First-principles data

Calculations on the neutral carbon self-interstitial (C_i) in C2MoW (No. 25) (supercell size: 32 atoms) with PBEsol yield a D(E) averaged from about 0.4 eV below to about 0.4 eV above E_F of 0.198 states/eV per atom.

With PBE, we obtain for Si6SnGe5 (P31m) (remark: doubtful: it includes the strain energy of another functional's geometry) an energy relative to the composition-weighted average of SiGe and SiSn in their P-6m2 forms of 9.655 meV/atom.

Calculations on a (100) surface slab of zirconia (thickness ~8 Å, S replacing the outermost O atoms) with PBEsol yield an E_vac − E_CBM of 5.23 eV.

Calculations on substitutional vanadium on the tungsten site in strontium tungstate (No. 141) (12.5% V-doped) with r²SCAN+rVV10 yield a net spin magnetic moment per cell of 1 μB and a maximum local spin moment of 0.229 μB.